Calculations on Ga-doped Σ9 (221)[1-10] symmetric tilt grain boundary of fcc Ag (one solute atom per 0.76 nm²) with DFT (r2SCAN) (remark: not checked against measurements) yield a solute energy at the most stable free-surface site on either side of the fracture, relative to substitutional solution in bulk Ag (negative = segregates) of -0.18 eV.